Calculated properties

| Crystal | Space group | Theory | Calculated least direct gap [eV] | Calculated band gap with spin-orbit coupling [eV] |
|---|---|---|---|---|
| KSbSe2 | P-1 | DFT-HSE06 | 2.13 | 2.04 |
| LiCuZrTe3 | C2/m | DFT-HSE06 | 0.77 | 0.55 |